First-principles data

Calculations on MnP-type palladium monosilicide ((100)-plane biaxial strain: -1.2%) with r2SCAN (remark: doubtful) yield an energy relative to the unstrained cell of 3.772 meV/atom.